According to HSE06, AgNpO4 (space group P2_1/c) has a theoretical E_gap of 2.50 eV.
According to r2SCAN+rVV10, Li3Cd4SbTe8 (space group P-4) has a theoretical E_gap of 0.00 eV.
At the GGA-PBEsol level, Nb2InC (niobium indium carbide) (space group R-3m) shows a theoretical E_gap of 0.00 eV. When Nb2InC (P63/mmc) is measured, the band gap is 0 eV (a metal, no gap).
At the r²SCAN level, CsRbNaTlF6 (space group F-43m) shows a theoretical E_gap of 4.40 eV.
According to HSE06, Al2V4O9 (space group P-3c1) has a theoretical E_gap of 2.38 eV.
According to HSE06, CuHg2GaS4 (space group I-4) has a theoretical E_gap of 1.02 eV.
At the r2SCAN+rVV10 level, CsSc4O2N3 (space group R-3m) shows a theoretical E_gap of 1.03 eV.
At the r2SCANh level, LiLa2AgO4 (space group P4/mmm) shows a theoretical E_gap of 1.89 eV.
According to HSE06, KNaCdTe2 (space group Pnma) has a theoretical E_gap of 2.10 eV.
According to r²SCAN, PrRuSi (space group P4/nmm) (remark: 4f levels left out) has a theoretical E_gap of 0.00 eV.
According to HSE06, Sr2YGa2S6F (space group P-42_1m) has a theoretical E_gap of 3.84 eV.
At the HSE06 level, TlPa3O8 (space group R-3m) shows a theoretical E_gap of 3.30 eV.
According to r2SCANh, wurtzite-derived Zn3MoN4 has a theoretical E_gap of 3.21 eV.
According to HSE06, CaMg3Si4O12 (space group P2/c) has a theoretical E_gap of 6.74 eV.
According to an optimally tuned hybrid with spin-orbit coupling, cubic perovskite RbPaO3 has a theoretical E_gap of 4.83 eV.
At the HSE06 level, LaTaO4 (space group P2/c) shows a theoretical E_gap of 5.54 eV.